## gaseous BMeI2, name: diiodo(methyl)borane
binary-encounter-Bethe (BEB) theory on Hartree-Fock orbitals with an ωB97M-V threshold results
remark: this method missed its lab check
maximum total electron ionization cross section σ_max: 14.9 Å²

## gas-phase abstraction MoH2Cp2 + F → MoHCp2 + HF
PBE0-D3(BJ)//ωB97X-D3(BJ) results
remark: the same calculation in ωB97M-V missed its lab check on transition metals' reaction enthalpies
298 K reaction enthalpy: -277.5 kJ mol⁻¹

## single Rh impurity in phosphosilicate glass at 1 P : 8 Si, charge +2, Fermi level at mid-gap, mean over cells' lowest sites
HSE06 on r2SCAN geometries results
remark: not checked against measurements; the glass is a bond-switching model
dissolution energy with respect to a free Rh atom: -0.12 eV

## Cl-terminated Si(100)-(2×1) (one Cl per dimer atom), one impact of a neutral 25 eV F atom, incident along the normal, aimed at a point 0.1 Å from the highest Si atom, on a line that passes 0.75 Å from Cl 1.9 Å above the top and 0.10 Å from Si at the top, slab at 0 K, depths below the host's highest atom, negative above it
r2SCAN molecular dynamics results
remark: one trajectory, not a mean
distance of the incident particle from the nearest target atom 0.6 fs into the simulation: 3.21 Å
distance of the incident particle from the nearest target atom 4.5 fs into the simulation: 2.60 Å
distance of the incident particle from the nearest target atom 8.4 fs into the simulation: 2.00 Å
distance of the incident particle from the nearest target atom 12.4 fs into the simulation: 1.45 Å
distance of the incident particle from the nearest target atom 16.3 fs into the simulation: 1.18 Å
distance of the incident particle from the nearest target atom 17.1 fs into the simulation: 1.20 Å

## reaction of adsorbed NH3 with adsorbed F to give adsorbed NH2 and adsorbed HF on Rh(111) pre-covered with 11.9 F atoms per nm², 1.01 nm² cell
r2SCAN+rVV10//rev-vdW-DF2 results
remark: the same calculation in rev-vdW-DF2 missed its lab check on clean surfaces' barriers; an adsorbed state may be short-lived; the layer rearranges into a higher form than its reference, and a lower one may exist; the barrier may be too high, as the path starts above the reactants' lowest state; the saddle has no imaginary mode on a rigid slab; the slab's lower magnetic state isn't used
activation barrier for the back reaction starting from separately adsorbed products: 1.71 eV

## non-crystalline In–Ga–Zn oxide with [In]:[Ga]:[Zn] = 2:3:1, In atom (bonded to 5 O; to 4 O without the defect; 1.99 Å from the defect) at an O vacancy (charge +2; the missing O was bonded to 1 In and 2 Ga; nearest metals Ga at 1.9 Å, In at 2.0 Å, Ga at 2.2 Å, In at 2.9 Å and Ga at 3.6 Å)
LAK on r2SCAN geometries results
remark: such values missed their lab check, which had only other elements; a learned potential made the glass; includes a lasting rearrangement of the glass; the sign means little, as η is near 1
¹¹⁵In quadrupolar coupling constant C_Q: 200 MHz

## Ti(CH3)(ads) on Ti5Si3(0001) with Si/Ti termination
rev-vdW-DF2 results
remark: the program warned about an electronic state
shortest bond from adsorbate Ti to surface Ti: 2.53 Å
smallest bond length between Ti of the adsorbate and Si of the surface: 2.58 Å
smallest bond length between C of the adsorbate and Ti of the surface: 2.38 Å
length of the Ti–C bond in the adsorbed state: 2.19 Å
length of the C–H bond in the adsorbed state: 1.11 Å

## wurtzite ZnO, Pd substitutional on Zn, charge -1, spin 1/2, about Cs symmetry, nucleus: Pd with 3 O at 2.10 to 2.31 Å, part of the defect and with the most spin
HSE results
net unpaired spin inside the atomic Voronoi polyhedron: 0.767 electrons
s-projected spin magnetization within the atom's PAW sphere: 0.011 electrons
p contribution to the site's PAW-sphere spin magnetisation: 0.005 electrons
Nd↑ − Nd↓ in the atom's PAW sphere: 0.678 electrons

## amorphous indium zinc oxide with an atomic In:Zn ratio of 1:3, Zn atom (bonded to 4 O; 3.03 Å from the defect) (the lower in coupling of 2 such) at an O vacancy (charge 0; the missing O was bonded to 4 Zn; nearest metals Zn at 1.2 Å, Zn at 1.5 Å, Zn at 2.6 Å, Zn at 3.0 Å and Zn at 3.0 Å)
r²SCAN results
remark: such values missed their lab check; a learned potential made the glass; it may ionize in a larger cell; includes a lasting rearrangement of the glass
nuclear quadrupole coupling constant C_Q of ⁶⁷Zn: -18.5 MHz
ηQ: 0.23

## amorphous gallium zinc oxide with an atomic Ga:Zn ratio of 1:5, O atom (bonded to 1 Ga and 2 Zn; to 1 Ga and 3 Zn without the defect; 1.54 Å from the defect) at interstitial H (charge -1; as a hydroxyl; nearest metals Ga at 2.2 Å, Ga at 2.5 Å, Zn at 2.6 Å, Zn at 2.6 Å and Zn at 2.9 Å)
r²SCAN results
remark: such values missed their lab check; a learned potential made the glass; it may ionize in a larger cell; metals trap two of the electrons, and in HSE06 such forms are almost never as stable as charge +1
¹⁷O quadrupole coupling constant (C_Q): -3.49 MHz
ηQ: 0.66

## AlSb (space group F-43m), Zn_Al at the Sb core of the 30° Shockley partial dislocation, Burgers vector 1/6⟨112⟩, line along ⟨110⟩, glide plane (111), core structure: glide set, with its core atoms paired along the line, one defect per 17.5 Å of line
r²SCAN results
remark: this method missed its lab check in Si; includes the potential of a charged line, which depends on the cell
defect–dislocation binding energy at EF = EV + 0.14 eV, positive for attraction: 0.30 eV
defect–dislocation binding energy at EF = EV + 0.78 eV, positive for attraction: 0.30 eV

## the reaction Hf(CH3O)(MeCp)2(CH3)* → Hf(CH3O)(MeCp)2(CH2)* + H* on Hf/N-terminated HfN(100)
rev-vdW-DF2 results
TS C···H distance (bond cleavage): 1.75 Å
rigid-slab imaginary frequency at the first-order saddle point, given as a positive number: 977 1/cm
net Bader charge of the adsorbate at the transition state: -1.19 e
ZPE correction to the forward barrier: -0.15 eV

## MoCl5 adsorbed on bare Ti-terminated TiN(111), coverage 1.08 per nm², intact
rev-vdW-DF2 results
remark: at best metastable, as a reacted form is lower in r2SCAN+rVV10
shortest Mo_ads–Ti_surf bond distance: 2.54 Å

## aqueous Si–Si bond cleavage in SiHF2-SiH3 (a cluster model of silicon) by H2O with the assistance of H3PO4, 3 further explicit waters, etchant at 1 mol/L, associative path
LC-ωPBE-D3(BJ)/SMD//B3LYP-D4 results
remark: this method missed its lab check
Gibbs free energy barrier at 25 °C (largest rise from the reactants or any preceding minimum): 110.9 kJ mol⁻¹
log10 k (Eyring, per bond, k in s⁻¹, 25 °C, 1 M etchant): -6.6

## hydroxylated α-Al2O3(0001) with a bridging OH density of 15.3 nm⁻², band of the antisymmetric Ru-C stretch of C bonded to O and Ru (mixed with the skeletal bend at C bonded to three C and Ru; the higher in wavenumber of 2 such; one mode per cell) at the reacting site after the step Ru(dmbd)(CO)3 → Ru(dmbd)(CO)2* + CO (dmbd = 2,3-dimethylbutadiene), 1.4 nm² cell
GGA-PBEsol results
remark: not checked against measurements; the product may have lower forms
IR intensity per cell with the field normal to the surface: 0.4 km/mol

## amorphous indium zinc oxide with an atomic In:Zn ratio of 2:1, Zn atom (bonded to 5 O; to 4 O without the defect; 2.62 Å from the defect) at interstitial H (charge -1; as a hydroxyl; nearest metals Zn at 2.5 Å, Zn at 2.6 Å, In at 2.7 Å, In at 2.8 Å and In at 2.9 Å)
LAK on r2SCAN geometries results
remark: such values missed their lab check; a learned potential made the glass; metals trap two of the electrons, and in HSE06 such forms are almost never as stable as charge +1; includes a lasting rearrangement of the glass
nuclear quadrupole coupling constant C_Q of ⁶⁷Zn: -33.6 MHz

## non-crystalline In–Ga–Zn oxide with [In]:[Ga]:[Zn] = 2:1:1, Zn atom (bonded to 5 O; 3.92 Å from the defect) at an O vacancy holding one H (charge -1; as H on metal; the missing O was bonded to 1 Ga and 2 Zn; nearest metals Zn at 1.6 Å, Ga at 1.6 Å, Zn at 2.6 Å, Zn at 2.7 Å and Zn at 3.4 Å)
LAK on r2SCAN geometries results
remark: such values missed their lab check; a learned potential made the glass; it may ionize in a larger cell; metals trap two of the electrons, and in HSE06 such forms are almost never as stable as charge +1
nuclear quadrupole coupling constant C_Q of ⁶⁷Zn: -25.1 MHz

## homogeneous gas reaction in which RuOF4 and SiH2I2 swap ligands to yield RuOF3I and SiH2FI
ωB97M-V//ωB97X-D3(BJ) results
quantum tunnelling correction factor at 100 °C from the Eckart model for the highest transition state: 1
quantum tunnelling correction factor at 200 °C from the Eckart model for the highest transition state: 1
quantum tunnelling correction factor at 300 °C from the Eckart model for the highest transition state: 1
quantum tunnelling correction factor at 400 °C from the Eckart model for the highest transition state: 1

## c-BN, complex formed by a Si substitutional on B and an O substitutional on N, charge +1, spin 1/2, about Cs symmetry
PBEsol on HSE06 geometries results
remark: this charge is never the stable one
net unpaired spin on all boron atoms combined: 0.55 electrons
net unpaired spin on all nitrogen atoms combined: 0.19 electrons
net unpaired spin on all oxygen atoms combined: 0.11 electrons
net unpaired spin on all silicon atoms combined: 0.15 electrons

## β-Ga2O3 (space group C2/m), Mg on Ga's site next to N on O's site, charge +3, spin 1/2, on the O site with 3 Ga at a mean 1.91 Å and the Ga site with 6 O at a mean 2.00 Å, about C1 symmetry, nucleus: O with 1 N at 1.34 Å, 1 Ga at 1.98 Å and 1 Mg at 2.17 Å, 1.34 Å from the atom with the most spin
HSE results
p contribution to the site's PAW-sphere spin magnetisation: 0.111 electrons

## H2O adsorbed on Si-terminated IrSi(011) (axes b < a < c) precovered with 5.1 OH per nm², 1.57 nm² cell
RPBE//rev-vdW-DF2 results
remark: the same calculation in rev-vdW-DF2 missed its lab check on clean surfaces
adsorption energy (negative values indicate binding): -0.19 eV

## reaction Al(CH3)2Cl* → Al(CH3)Cl* + CH3* on Al-terminated γ-TiAl(110) precovered with 7.3 Br per nm², 1.37 nm² cell
r2SCAN+rVV10//rev-vdW-DF2 results
remark: the same calculation in rev-vdW-DF2 missed its lab check on clean surfaces' barriers; the layer has a lower arrangement that the search missed; the barrier may be too high, as the path starts above the reactants' lowest state; the surface itself rearranges; may include a further rebuilding of the surface; the slab's lower magnetic state isn't used; it binds differently on the clean surface
transition-state energy relative to that on the clean surface, both referenced to the gas phase: 0.89 eV

## amorphous gallium zinc oxide with an atomic Ga:Zn ratio of 5:1, Zn atom (with a share of the trapped electrons; neighbours O at 1.95, 2.05 and 2.06 Å; nearest metal Ga at 2.46 Å; 4.11 Å from the defect) at interstitial H (charge -1; as a hydroxyl; nearest metals Ga at 2.4 Å, Ga at 2.5 Å, Zn at 2.8 Å, Ga at 2.9 Å and Ga at 3.0 Å)
HSE06 on r2SCAN geometries results
remark: such values missed their lab check; a learned potential made the glass; metals trap two of the electrons; includes a lasting rearrangement of the glass; the sign means little, as η is near 1
nuclear quadrupole coupling constant C_Q of ⁶⁷Zn: 19.7 MHz
ηQ: 0.94

## InSb (F-43m) with Cd on 1.56% of the In sites (2.3×10²⁰ cm⁻³), periodic array of neutral dopants, at the undoped r2SCAN+rVV10 lattice, no spin-orbit coupling
TASK on r2SCAN geometries results
remark: not checked against measurements
dopant scattering strength for holes 0.18 eV from the band edge at scattering vector 0.42 Å⁻¹, as rms matrix element times cell volume: 57 eV Å³

## ordered Mg0.25Zn0.75Se (space group P-43m), Cr substitutional on Mg, an ordered alloy
r2SCAN with HSE06 band edges results
remark: less sure for a partly filled d or f shell; a charge may not be stable; the host's gap may be too narrow; this method missed its lab check
(2+/1+) charge transition level above the VBM: 0.28 eV
(2+/1+) charge transition level below the CBM: 2.36 eV

## the reaction SiHI* → SiH* + I* on Si-terminated Mo5Si3(110)
RPBE//rev-vdW-DF2 results
forward activation barrier from the adsorbed reactant: 0.37 eV

## loss of SiH3 from adsorbed Si3H8, giving SiH3SiH2* and SiH3*, on Si-terminated TaSi2(10-12) already carrying 7.9 CH3 per nm², 1.53 nm² cell
RPBE//rev-vdW-DF2 results
remark: the surface itself rearranges; the layer rearranges into a higher form than its reference, and a lower one may exist; an adsorbed state may be short-lived; the layer has a lower arrangement that the search missed; counts from the reactant's rearranged layer; the top may be too high, as its layer is in a higher form than the reactant's; further bonds break past the saddle
activation barrier for the back reaction starting from separately adsorbed products: 1.74 eV

## ZnTe (F-43m) with Al on 3.12% of the Zn sites (5.6×10²⁰ cm⁻³), periodic array of neutral dopants, at the undoped r2SCAN+rVV10 lattice, no spin-orbit coupling
r²SCAN results
remark: not checked against measurements
carrier group velocity at the Fermi surface divided by that of the pristine host band, corrected for the array's zone folding: 0.98
spectral weight of the unfolded band at the Fermi surface: 96 %
Al band character at EF: 7.4 %
contribution of the replaced host atom to the band at the Fermi surface before doping: 1.7 %

## α-quartz SiO2, interstitial B, net spin 0 μB at charge +1 and 1 μB at charge 0, in a metastable form at charge +1
HISS results
remark: one charge is never the lowest (negative U); such barriers missed their lab check, and real ones can be far lower
electron capture barrier Eb (classical, CCD, initial charge state q = +1): 0.78 eV
Marcus barrier height for electron trapping at the defect with charge +1: 0.57 eV
Marcus barrier for valence-band hole capture by the 0 charge state: 2.03 eV

## F-terminated monoclinic HfO2(001) (7.6 bridging F/nm²), N atom (bonded to 3 H, and to Hf of the surface; donating an H bond to O) of intact adsorbed NH3, coverage 0.95 per nm²
r2SCAN ΔSCF on r2SCAN+rVV10 geometries results
remark: its lab check passed, but had no case like this; one of several forms of this termination; the surface is metastable, as it has a lower form
N 1s binding energy (referenced to the vacuum level of the adsorbate-free surface, calibrated to one measured line): 406.27 eV

## iridium diffusion along the (10-11)[1-210] symmetric tilt grain boundary in hexagonal close-packed ruthenium
GGA-PBEsol results
remark: the same calculation in r2SCAN missed its lab check
segregation energy relative to the most stable site in bulk Ru (negative = favourable): -0.01 eV

## Si2CN4 (space group Aea2), Y on Si's site, with chemical potentials relative to the elements of -5.13 eV for Y and -2.98 eV for Si
r2SCAN with HSE06 band edges results
remark: the host itself is unstable; the chemical potentials are unsure; not converged with the cell's size; an unsure finite-size correction; not checked against measurements
formation energy (charge +3, Fermi level at VBM): 2.17 eV